Simulation summary

crystal; symmetry; case; experimental value; theory; result
elpasolite YLiCs2Cl6; -; -; refractive index = 1.81 (at 305 nm); RPBE; "direction-averaged optical dielectric constant 2.963; mean long-wavelength refractive index 1.721; linear birefringence (e-ray index minus o-ray index) 0.000"
AlGaN2; P3m1; (0001)-plane biaxial strain: +1%; -; PET-MAD-S 1.6 (machine-learned potential); volume 11.1 A^3/atom
R8 Si; R-3; -; Si (phase not stated): density = 2.33 g/cm³ (p+ diffused layer); DFT (PBE); "D_calc 2.559 g cm⁻³; mean NN distance 2.365 angstrom; a 9.447 angstrom; c lattice constant 5.659 angstrom; shortest Si–X distance (X any atom) 2.360 angstrom"
Ni2PtFe; Pmm2; -; -; DFT (PBEsol); formation energy -0.11 eV per atom